Computed values

Formula, Space group, System, Theory, Remark, Result
gaseous ZnCl(NEtMe), -, name: chloro(ethylmethylamido)zinc, binary-encounter-Bethe (BEB) theory on Hartree-Fock orbitals with an ωB97M-V threshold, not checked against measurements, "electron-impact ionization rate coefficient (Maxwellian electrons, kT = 2 eV) 5e-16 m³/s; electron-impact ionization rate coefficient (Maxwellian electrons, kT = 3 eV) 3.4e-15 m³/s; electron-impact ionization rate coefficient (Maxwellian electrons, kT = 5 eV) 2.1e-14 m³/s; electron-impact ionization rate coefficient (Maxwellian electrons, kT = 10 eV) 1.1e-13 m³/s"
4H-SiC, P63mc, "interstitial B, 4H polytype, charge +3, no free-carrier scattering, 1e20 defects/cm³, 300 K, relaxation-time approximation", PBEsol (partly with r2SCAN force constants) + T-matrix and Boltzmann transport, "the same calculation in r2SCAN missed its lab check on dopants that give free carriers; the defect's scattering is probably a little low; from a small supercell, whose images affect the defect strongly", phonon frequency (below which 50% of the heat is carried) 3.9 THz; phonon mean free path (below which 50% of the heat is carried) 1100 nm
gaseous Ga(allyl)2, -, name: bis(allyl)gallium, ωB97M-V//ωB97X-D3(BJ), -, C 2p share of the extra electron's orbital in the relaxed anion 38 %; Ga 4p share of the extra electron's orbital in the relaxed anion 30 %; Ga 4s share of the extra electron's orbital in the relaxed anion 24 %; root-mean-square radius of the extra electron's orbital in the relaxed anion 2.4 Å
SiH₂CH₃* → CH₃* + SiH₂* reaction on silicon-terminated PtSi(011) (axes b < a < c), -, -, RPBE//rev-vdW-DF2, -, activation barrier from the adsorbed reactant 1.37 eV
elementary step Al(C₂H₅)₂I* → Al(C₂H₅)I* + C₂H₅* on Al₃Sc(111) with mixed Al/Sc termination, -, -, harmonic transition-state theory on r2SCAN+rVV10//rev-vdW-DF2, the same calculation in rev-vdW-DF2 missed its lab check on barriers; an adsorbate has partly split, log10 of the forward rate constant in s⁻¹ (200 °C) 5.0; log10 of the forward rate constant in s⁻¹ (300 °C) 6.2; log10 of the forward rate constant in s⁻¹ (400 °C) 7.1
amorphous Ga2O3, -, "Ga atom (neighbours O at 1.81, 1.84, 1.86 and 1.95 Å; H at 1.94 Å; nearest metal Ga at 3.18 Å; 1.94 Å from the defect) at interstitial H (charge 0; as H on metal; nearest metals Ga at 1.8 Å, Ga at 1.9 Å, Ga at 2.4 Å, Ga at 2.9 Å and Ga at 3.0 Å)", LAK on r2SCAN geometries, a learned potential made the glass; the structure isn't a minimum in HSE06; the isotropic part lacks core polarization; this form is never the stable one in HSE06, isotropic ⁶⁹Ga hyperfine coupling -53.3 MHz; principal ⁶⁹Ga hyperfine value (smallest in size) -43.5 MHz; principal ⁶⁹Ga hyperfine value (middle in size) -56.6 MHz; principal ⁶⁹Ga hyperfine value (largest in size) -59.7 MHz
pair of neutral Si and Sr atoms in vacuum, -, "sign convention: + for a positive Sr end, state: lowest found", scalar-relativistic r2SCAN, -, dipole moment (1.8 Å apart) 7.37 D; dipole moment (2 Å apart) 8.18 D; dipole moment (2.2 Å apart) 6.01 D; dipole moment (2.4 Å apart) 2.99 D; dipole moment (2.6 Å apart) 3.69 D
V_O with added F near the a-HfO₂/a-InGaZn₄O₇ interface, -, 2.7 angstroms inside the InGaZn₄O₇ (amorphous) from interface 1, HSE06, one site in one model; includes a wider rearrangement of the stack; a lower structure may be missing; not checked against measurements, "passivation reaction energy (negative if exothermic) exchanging atoms with F2 molecules (Fermi level at mid-gap of amorphous InGaZn4O7) -2.47 eV; passivation reaction energy (negative if exothermic) from HF, releasing 1/2 H2 (Fermi level at mid-gap of amorphous InGaZn4O7) 0.43 eV"
"amorphous multicomponent oxide with In, Ga and Zn cations in a mole ratio of 1:3:2", -, "Ga atom (bonded to 4 O at 1.82 to 1.89 Å), quenched structure 3, no defects", r2SCAN with semicore states, such values missed their lab check; a learned potential made the glass, quadrupole coupling C_Q of ⁷¹Ga -19.0 MHz
2H-MoS₂, P6₃/mmc, Ni in an interstitial position, HSE06, a lower state may be missing; less sure for a partly filled d or f shell; this method missed its lab check, transition level above valence band (+1/0) 0.49 eV; transition level below conduction band (+1/0) 0.96 eV
La₂RhIn₈, P4/mmm, structure optimized with r2SCAN, r2SCAN with spin–orbit coupling + Boltzmann transport with a constant mean free path, the same calculation in r2SCAN missed its lab check; so anisotropic that a polycrystal's value can lie far from the mean, ordinary weak-field Hall coefficient at 295 K (negative if electron-like) (field along a) -3.35 ×10⁻¹⁰ m³/C; ordinary weak-field Hall coefficient at 295 K (negative if electron-like) (field along c) -5.33 ×10⁻¹⁰ m³/C; ordinary weak-field Hall coefficient at 295 K (negative if electron-like) (averaged over directions) -4.01 ×10⁻¹⁰ m³/C
"vacancy-compensated Ca-doped Hf₀.₅Zr₀.₅O₂ (monoclinic, P21/c) with 3.12% Ca on cation sites and 1.56% vacancies on O sites", -, "epitaxially strained to the (001) plane of the polar phase at +3% biaxial strain, in its own lowest-energy orientation, single Zr₁₆Hf₁₅CaO₆₃ SQS", r2SCAN+rVV10, not checked against measurements, shortest edge of the pseudocubic cell 5.105 Å; middle edge of the pseudocubic cell 5.196 Å; longest edge of the pseudocubic cell 5.411 Å
underdense amorphous InGaZnO₄ of density 5.24 g/cm³, -, "O atom (bonded to 3 In; 3.16 Å from the defect) at interstitial H (charge -1; as H on metal; nearest metals Zn at 1.6 Å, Zn at 2.6 Å, Ga at 2.7 Å, Zn at 3.1 Å and In at 3.1 Å)", HSE06 on r2SCAN geometries, such values missed their lab check; a learned potential made the glass; usually not the lowest form at this charge, quadrupole coupling C_Q of ¹⁷O 5.14 MHz
LuAg₄, I4/m, structure optimized with r2SCAN, LAK + Boltzmann transport with a constant mean free path, not checked against measurements, "transverse orbital magnetoresistance Δρ/ρ (averaged over three axes, with field times mean free path at 100 T nm) 1.1 %; transverse orbital magnetoresistance Δρ/ρ (averaged over three axes, with field times mean free path at 1000 T nm) 32 %; longitudinal orbital magnetoresistance Δρ/ρ (averaged over three axes, with field times mean free path at 100 T nm) 0.70 %; longitudinal orbital magnetoresistance Δρ/ρ (averaged over three axes, with field times mean free path at 1000 T nm) 18 %"
reaction [Hf(SO₄)(OH)₂(H₂O)₃] + HSO₄⁻ + H⁺ ⇌ [Hf(SO₄)₂(H₂O)₄] + H₂O in aqueous solution, -, "ligand, in any protonation state: sulfate", r2SCAN-D4/SMD//B3LYP-D4 with no outer waters and a literature proton hydration energy, "not checked against measurements, and ωB97M-V/SMD's mean absolute error on binding constants is 8.1 log units", log10 of the equilibrium constant at 25 °C 6.4
Os, P63/mmc, "free-standing 1.08 nm thick (0001) film, 5 atomic layers, 300 K, current along [11-20], by projection on atomic spheres", r2SCAN, -, share of the ballistic conductance (layer 1 from the top) 25.1 %; share of the ballistic conductance (layer 2 from the top) 16.6 %; share of the ballistic conductance (layer 3 from the top) 16.6 %
"amorphous multicomponent oxide with In, Ga and Zn cations in a mole ratio of 4:1:1", -, "O atom (bonded to 1 Ga and 3 Zn; 3.29 Å from the defect) at an O vacancy (charge +2; the missing O was bonded to 1 In, 1 Ga and 2 Zn; nearest metals In at 2.3 Å, Zn at 2.4 Å, Zn at 2.5 Å, Ga at 3.1 Å and Zn at 3.2 Å)", HSE06 on r2SCAN geometries, such values missed their lab check; a learned potential made the glass; includes a lasting rearrangement of the glass, quadrupole coupling C_Q of ¹⁷O 2.29 MHz
reactant-side complex along the gas-phase abstraction path from AlCl₃ + SiCl₃ to AlCl₂ + SiCl₄, -, total electron spin 1/2, PBE0-D3(BJ)//ωB97X-D3(BJ), not checked against measurements, enthalpy at 298 K relative to the separated reactants -42.8 kJ/mol
tetragonal P42/nmc ZrO₂ with Lu substituting 6.25% of the cation sites and charge-compensating vacancies on 1.56% of the O sites, -, "zero stress, one Zr₃₀Lu₂O₆₃ special quasirandom structure (SQS)", r2SCAN+rVV10, not checked against measurements, Hill bulk modulus 194 GPa; Hill shear modulus 78 GPa
Ni2Al3, P-3m1, "C trapped at a vacancy of Al, the lowest of the inequivalent Al sites, C next to 4 Ni and 1 Al, including the vacancy's formation, C taken from diamond, removed Al referred to the pure element", r2SCAN, not checked against measurements, solution energy (without zero-point energy) 4.50 eV
Ti at the coincidence interface of Ru(0001) with Ti(0001), -, "one impurity atom per 1.01 nm², near-coincidence match of 16:13 surface cells, in-plane rotation 13.9°, misfit accommodated by straining the titanium 2.2% and 2.2%", r2SCAN, "not checked against measurements; an idealized interface, with no sites tried inside the Ti; the conductor would break within itself first", free-surface segregation energy from a substitutional site in bulk Ru (negative if bound) (solute on the Ti fracture surface) 1.89 eV
wurtzite ZnO with Hf on 2.08% of the cation sites and compensating vacancies on 2.08% of the cation sites, -, "stress-free, one quasi-random Zn46HfO48 cell, single domain", r2SCAN, not checked against measurements, "piezoelectric constant e33 1.47 C/m²; piezoelectric constant e31 -0.54 C/m²; piezoelectric constant e15 -0.46 C/m²; piezoelectric constant e31,f of a clamped film -1.34 C/m²"
"m-ZrO₂ (100) slab in vacuum (P21/c, 2 cation layers)", -, no adsorbates, r2SCAN+rVV10, the same calculation in HSE06 missed its lab check; the k-mesh can miss a band edge, "ionisation energy (from the bulk band edge, mean of both faces) 7.49 eV"
AlN(10-10) slab with a single H adsorbed on every top-layer N and a single NH₂ on every top-layer Al, -, "band of the bend of NH bonded to Al and Si (mixed with the Al-N stretch of NH bonded to Al and Si; symmetric Si-C stretch of CH3 bonded to Si; the lower in wavenumber of 2 such; one mode per cell) at the reacting site after the step N-H* + SiMe3(NMe2) → N-SiMe3* + HNMe2, 0.9 nm² supercell", PBEsol, "the product may have lower forms; less sure, as it couples to atoms that were held", harmonic wavenumber 535 cm-1
amorphous Ga-Zn oxide (Ga:Zn = 1:1), -, "O atom (bonded to 2 Ga and 1 Zn; 3.29 Å from the defect) at an O vacancy holding one H (charge -1; as H on metal; the missing O was bonded to 1 Ga and 3 Zn; nearest metals Ga at 1.5 Å, Zn at 1.7 Å, Zn at 1.8 Å, Zn at 2.0 Å and Ga at 3.3 Å)", r2SCAN, "not checked against measurements; a learned potential made the glass; metals trap two of the electrons, and in HSE06 such forms are almost never as stable as charge +1; without the cell's charged background, about 0.2 eV higher per unit of positive charge; with the core hole its sign may differ", initial-state O 1s binding-energy shift (relative to its element's mean in the defect-free film) 0.10 eV; initial-state O 1s binding-energy shift (relative to the same atom without the defect) -0.20 eV
CoAl, Pm-3m, "randomly distributed substitutional Co on Al sites, 11.8 per 100 lattice sites, i.e. 24% of the Al sublattice, ferromagnetic initialization, static lattice, directionally averaged", LDA + Kubo-Greenwood on PBEsol geometries, not checked against measurements; functionals differ widely on it, residual resistivity of one spin channel alone (spin parallel to the starting moments) 130 μΩ cm; residual resistivity of one spin channel alone (spin antiparallel to the starting moments) 570 μΩ cm
amorphous SiO₂ surface bearing 4.1 OH groups per nm², -, "reaction O-H* + Hf(NEtMe)4 → O-Hf(NEtMe)3* + HNEtMe (Hf(NEtMe)4 = tetrakis(ethylmethylamido)hafnium) at a full inhibitor layer of bis(dimethylamino)dimethylsilane (bound by SiMe2(NMe2)2 + H* → SiC4H12N* + C2H7N; 2.1 per nm²), less one molecule per cell,, 1.45 nm² slab cell, gas phase at 10 Pa", transition-state theory on HSE06-D3(BJ)//r2SCAN+rVV10, not checked against measurements; one patch of a glass that a learned potential made; the reference layer relaxed to a lower form; the slab has a lower form; with estimated vibrations, Arrhenius activation energy of the reaction from the adsorbed state (250 °C) 0.27 eV; log10 of the rate constant of the reaction from the adsorbed state in s⁻¹ (250 °C) 10.7; log10 of the reverse rate constant in s⁻¹ (250 °C) 4.0; log10 of the reaction probability per collision (250 °C) -1.1
the reaction Al(C2H5)3* → Al(C2H5)2* + C2H5* on Al-terminated RuAl(100) precovered with 1.9 tmm per nm², -, "1.07 nm² cell, tmm: trimethylenemethane", RPBE//rev-vdW-DF2, "the barrier may be too high, as the path starts above the reactants' lowest state; the reactant is unbound in this method, so this means little", activation barrier from the adsorbed reactant 1.01 eV
SnO + Br⁺ + 2e⁻ channel in the electron ionization of gas-phase SnOBr, -, -, B2GP-PLYP-D3(BJ)//ωB97X-D3(BJ), not checked against measurements, thermochemical threshold energy at 0 K 12.81 eV
zinc blende Ga0.75Sc0.25N with O on 12.5% of the anion sites and compensating vacancies on 4.17% of the cation sites, -, "stress-free, one quasi-random Ga34Sc12N42O6 cell", r2SCAN+rVV10, not checked against measurements, lattice constant a 4.579 Å
solid Zr(C5H15N2Si)3Cl (C5H15N2Si has SMILES CN(C)[N-][Si](C)(C)C), -, "molecular crystal, space group P21/c, Z = 4 in the primitive cell", r2SCAN+rVV10//rev-vdW-DF2, the same calculation in rev-vdW-DF2 missed its lab check on differences between like compounds, static sublimation energy (no vibrations) 139.8 kJ/mol; sublimation enthalpy at 298 K (estimated as the static energy minus 2RT) 134.8 kJ/mol
"amorphous multicomponent oxide with In, Ga and Zn cations in a mole ratio of 1:2:1", -, "O atom (bonded to 2 Ga and 1 Zn; 3.01 Å from the defect) at interstitial H (charge -1; as a hydroxyl; nearest metals Ga at 2.5 Å, Ga at 2.6 Å, Ga at 2.6 Å, Ga at 2.6 Å and In at 2.6 Å)", LAK on r2SCAN geometries, "such values missed their lab check; a learned potential made the glass; metals trap two of the electrons, and in HSE06 such forms are almost never as stable as charge +1", quadrupole coupling C_Q of ¹⁷O 4.37 MHz